Task: estimate the r2SCAN meta-GGA result for MoReS<sub>2</sub>Se<sub>2</sub> in #156 (remark: doubtful: it includes the strain energy of another functional's geometry).
Answer: formation enthalpy -0.53 eV per atom

Q: What does GGA-PBEsol give for Au<sub>5</sub>Ag<sub>6</sub>In<sub>3</sub> in #156?
A: The formation enthalpy is 0.01 eV per atom.